## Ba2SrZr3O9 (P3m1)
OFR2 results
remark: doubtful
computed smallest valence-to-conduction band gap at the same k-point: 3.559 eV

## CuAgIn2Se2Te2 (P1), [010]–[100] shear strain: +1.5%
TPSSh results
computed smallest valence-to-conduction band gap at the same k-point: 0.620 eV

## Sc3In3Ga2N8 (P2/m)
HISS results
computed band gap: 3.09 eV

## TaCoIr2 (I-4m2)
PBEsol results
lowest zone-centre optic mode frequency (negative when imaginary): 117.5 1/cm